{"formula": "melt-quenched amorphous Hf₀.₇₃Lu₀.₁₆Al₀.₁₁O₀.₇₅N₀.₇₅", "xc": "r2SCAN+rVV10", "remark": "a learned potential made the glass; this method failed its lab check; its conductivities tend to be low", "vibrational thermal conductivity at 600 K in the Allen–Feldman model [W/(m·K)]": 0.903}
{"formula": "melt-quenched amorphous TiO₂–PbO–Nb₂O₅ (74.3 mol% TiO₂, 20.9 mol% PbO, 4.7 mol% Nb₂O₅)", "xc": "r2SCAN+rVV10", "remark": "a learned potential made the glass; this method failed its lab check; its conductivities tend to be low", "vibrational thermal conductivity at 100 K in the Allen–Feldman model [W/(m·K)]": 0.408, "vibrational thermal conductivity at 150 K in the Allen–Feldman model [W/(m·K)]": 0.593, "vibrational thermal conductivity at 200 K in the Allen–Feldman model [W/(m·K)]": 0.729, "vibrational thermal conductivity at 250 K in the Allen–Feldman model [W/(m·K)]": 0.826, "vibrational thermal conductivity at 400 K in the Allen–Feldman model [W/(m·K)]": 0.983, "vibrational thermal conductivity at 500 K in the Allen–Feldman model [W/(m·K)]": 1.03}